formula	space group	functional	remark	hole mass (harmonic mean over directions) [m_e]
LiK$_2$BiF$_6$	R$\bar{3}$, No. 148	HISS	doubtful	2.932